First-principles data

[r²SCAN] tetragonal AuCuPdPt in P4mm: Im ε_inter at ħω = 0.5 eV = 78, Im ε_inter at ħω = 0.75 eV = 57, Im ε_inter at ħω = 1 eV = 40, Im ε_inter at ħω = 1.25 eV = 29, Im ε_inter at ħω = 1.5 eV = 23, Im ε_inter at ħω = 2 eV = 17
[r²SCAN] orthorhombic Pd3SnTi in Cmcm: Im ε_inter at ħω = 3 eV = 22, Im ε_inter at ħω = 5 eV = 7.2
[r²SCAN] monoclinic Ag7Al3Ca2 in P2/m: Im ε_inter at ħω = 0.5 eV = 77, Im ε_inter at ħω = 0.75 eV = 52, Im ε_inter at ħω = 1 eV = 29, Im ε_inter at ħω = 1.25 eV = 18, Im ε_inter at ħω = 1.5 eV = 12, Im ε_inter at ħω = 2 eV = 8.1
[r²SCAN] Y4NiB14 in P4/mnc: Im ε_inter at ħω = 3 eV = 8.2, Im ε_inter at ħω = 5 eV = 7.7
[r2SCAN+rVV10] Y5PtTe4 in I4/mmm: Im ε_inter at ħω = 3 eV = 7.1, Im ε_inter at ħω = 5 eV = 9.5
[r²SCAN] TbRhIn in P-62m: Im ε_inter at ħω = 0.5 eV = 103, Im ε_inter at ħω = 0.75 eV = 66, Im ε_inter at ħω = 1 eV = 33, Im ε_inter at ħω = 1.25 eV = 27, Im ε_inter at ħω = 1.5 eV = 18, Im ε_inter at ħω = 2 eV = 14
[r²SCAN] orthorhombic FeMn in Pmma: Im ε_inter at ħω = 0.5 eV = 71, Im ε_inter at ħω = 0.75 eV = 60, Im ε_inter at ħω = 1 eV = 53, Im ε_inter at ħω = 1.25 eV = 34, Im ε_inter at ħω = 1.5 eV = 23, Im ε_inter at ħω = 2 eV = 24
[r²SCAN] tetragonal LaSSe in P4/nmm: Im ε_inter at ħω = 0.5 eV = 1.2, Im ε_inter at ħω = 0.75 eV = 0.35, Im ε_inter at ħω = 1 eV = 0.18, Im ε_inter at ħω = 1.25 eV = 0.13, Im ε_inter at ħω = 1.5 eV = 0.17, Im ε_inter at ħω = 2 eV = 0.61
[r²SCAN] monoclinic C5Ta2Ti4 in C2/m: Im ε_inter at ħω = 0.5 eV = 45, Im ε_inter at ħω = 0.75 eV = 32, Im ε_inter at ħω = 1 eV = 22, Im ε_inter at ħω = 1.25 eV = 22, Im ε_inter at ħω = 1.5 eV = 23, Im ε_inter at ħω = 2 eV = 19
[r²SCAN] orthorhombic Ga3Pd in Cmcm: Im ε_inter at ħω = 3 eV = 16, Im ε_inter at ħω = 5 eV = 6.6
[r²SCAN] Sc2RuZn3 in R-3m: Im ε_inter at ħω = 0.5 eV = 60, Im ε_inter at ħω = 0.75 eV = 35, Im ε_inter at ħω = 1 eV = 26, Im ε_inter at ħω = 1.25 eV = 22, Im ε_inter at ħω = 1.5 eV = 22, Im ε_inter at ħω = 2 eV = 22
[r²SCAN] trigonal CuGa6Pd2 in P-3m1: Im ε_inter at ħω = 3 eV = 12, Im ε_inter at ħω = 5 eV = 4.3
[r²SCAN] orthorhombic Ag3GaLa2 in Imm2: Im ε_inter at ħω = 0.5 eV = 80, Im ε_inter at ħω = 0.75 eV = 50, Im ε_inter at ħω = 1 eV = 37, Im ε_inter at ħω = 1.25 eV = 25, Im ε_inter at ħω = 1.5 eV = 19, Im ε_inter at ħω = 2 eV = 14
[r²SCAN] tetragonal Pd12TaZn3 in P4/mmm: Im ε_inter at ħω = 3 eV = 14, Im ε_inter at ħω = 5 eV = 5.7
[r²SCAN] Mg5RhPt6 in Immm: Im ε_inter at ħω = 3 eV = 11, Im ε_inter at ħω = 5 eV = 6.0
[r²SCAN] orthorhombic LaNRu2Sb in Cmcm: Im ε_inter at ħω = 0.5 eV = 34, Im ε_inter at ħω = 0.75 eV = 28, Im ε_inter at ħω = 1 eV = 28, Im ε_inter at ħω = 1.25 eV = 25, Im ε_inter at ħω = 1.5 eV = 20, Im ε_inter at ħω = 2 eV = 22
[r²SCAN] ScCu5Al7 in Imm2: Im ε_inter at ħω = 0.5 eV = 81, Im ε_inter at ħω = 0.75 eV = 50, Im ε_inter at ħω = 1 eV = 32, Im ε_inter at ħω = 1.25 eV = 31, Im ε_inter at ħω = 1.5 eV = 29, Im ε_inter at ħω = 2 eV = 32
[r²SCAN] tetragonal Ga2PtSc3 in P4/mmm: Im ε_inter at ħω = 0.5 eV = 23, Im ε_inter at ħω = 0.75 eV = 38, Im ε_inter at ħω = 1 eV = 49, Im ε_inter at ħω = 1.25 eV = 38, Im ε_inter at ħω = 1.5 eV = 31, Im ε_inter at ħω = 2 eV = 20
[r²SCAN] tetragonal ordered Hf0.5Zr0.5Ga3 in P4/mmm: Im ε_inter at ħω = 3 eV = 16, Im ε_inter at ħω = 5 eV = 12
[r²SCAN] SrSi in Pnma: Im ε_inter at ħω = 0.5 eV = 6.4, Im ε_inter at ħω = 0.75 eV = 10, Im ε_inter at ħω = 1 eV = 13, Im ε_inter at ħω = 1.25 eV = 8.5, Im ε_inter at ħω = 1.5 eV = 5.2, Im ε_inter at ħω = 2 eV = 15
[r²SCAN] cubic InSbTi6 in Pm-3: Im ε_inter at ħω = 3 eV = 12, Im ε_inter at ħω = 5 eV = 8.0
[r2SCAN+rVV10] trigonal Mg2N2Zr in P-3m1: Im ε_inter at ħω = 0.5 eV = 22, Im ε_inter at ħω = 0.75 eV = 14, Im ε_inter at ħω = 1 eV = 13, Im ε_inter at ħω = 1.25 eV = 11, Im ε_inter at ħω = 1.5 eV = 7.8, Im ε_inter at ħω = 2 eV = 4.1
[r²SCAN] tetragonal Ag4CaIn6 in I-42m: Im ε_inter at ħω = 0.5 eV = 96, Im ε_inter at ħω = 0.75 eV = 57, Im ε_inter at ħω = 1 eV = 59, Im ε_inter at ħω = 1.25 eV = 45, Im ε_inter at ħω = 1.5 eV = 36, Im ε_inter at ħω = 2 eV = 20
[r²SCAN] tetragonal ScSnV in P4/nmm: Im ε_inter at ħω = 0.5 eV = 11, Im ε_inter at ħω = 0.75 eV = 23, Im ε_inter at ħω = 1 eV = 33, Im ε_inter at ħω = 1.25 eV = 21, Im ε_inter at ħω = 1.5 eV = 20, Im ε_inter at ħω = 2 eV = 18
[r²SCAN] La3Au4Zn7 in C2/m: Im ε_inter at ħω = 0.5 eV = 104, Im ε_inter at ħω = 0.75 eV = 68, Im ε_inter at ħω = 1 eV = 49, Im ε_inter at ħω = 1.25 eV = 33, Im ε_inter at ħω = 1.5 eV = 26, Im ε_inter at ħω = 2 eV = 19
[r2SCAN+rVV10] monoclinic Cl8In3K2 in C2/m: Im ε_inter at ħω = 0.5 eV = 0.00, Im ε_inter at ħω = 0.75 eV = 0.00, Im ε_inter at ħω = 1 eV = 0.00, Im ε_inter at ħω = 1.25 eV = 0.00, Im ε_inter at ħω = 1.5 eV = 0.00, Im ε_inter at ħω = 2 eV = 0.01
[r²SCAN] Rh6Sn3B2Bi2 in P-62m: Im ε_inter at ħω = 0.5 eV = 113, Im ε_inter at ħω = 0.75 eV = 56, Im ε_inter at ħω = 1 eV = 38, Im ε_inter at ħω = 1.25 eV = 31, Im ε_inter at ħω = 1.5 eV = 24, Im ε_inter at ħω = 2 eV = 16
[r²SCAN] orthorhombic Al2Ca2Mg in Immm: Im ε_inter at ħω = 0.5 eV = 74, Im ε_inter at ħω = 0.75 eV = 35, Im ε_inter at ħω = 1 eV = 24, Im ε_inter at ħω = 1.25 eV = 22, Im ε_inter at ħω = 1.5 eV = 23, Im ε_inter at ħω = 2 eV = 10
[r²SCAN] orthorhombic AgGaLa4O in Cmcm: Im ε_inter at ħω = 3 eV = 8.1, Im ε_inter at ħω = 5 eV = 4.2
[r²SCAN] tetragonal Co5ScTi4 in P4/mmm: Im ε_inter at ħω = 0.5 eV = 35, Im ε_inter at ħω = 0.75 eV = 15, Im ε_inter at ħω = 1 eV = 10, Im ε_inter at ħω = 1.25 eV = 12, Im ε_inter at ħω = 1.5 eV = 15, Im ε_inter at ħω = 2 eV = 20
[r²SCAN] cubic AgPdZn2 in Fm-3m: Im ε_inter at ħω = 0.5 eV = 11, Im ε_inter at ħω = 0.75 eV = 3.5, Im ε_inter at ħω = 1 eV = 1.9, Im ε_inter at ħω = 1.25 eV = 1.2, Im ε_inter at ħω = 1.5 eV = 0.70, Im ε_inter at ħω = 2 eV = 0.38
[r²SCAN] Mg3IrSn3 in P63/mmc: Im ε_inter at ħω = 3 eV = 15, Im ε_inter at ħω = 5 eV = 6.4